First-principles data

Formula; Symmetry; Case; Theory; Result
YIn6GaN8; P-42m; neutral Y-on-In antisite (site 2 of 3), 32-atom cell; HSE; "calculated width of the largest electronic gap close to E_F 1.366 eV; calculated E_gap (HOMO-LUMO) 1.366 eV"
monoclinic Lu2GeSiO7; Cm; Ga_Si, 1/4 substitution; HSE; "calculated width of the largest electronic gap close to E_F 3.837 eV; calculated E_gap (HOMO-LUMO) 2.042 eV; total spin moment per cell 1 Bohr magnetons; largest on-site spin moment 0.748 Bohr magnetons"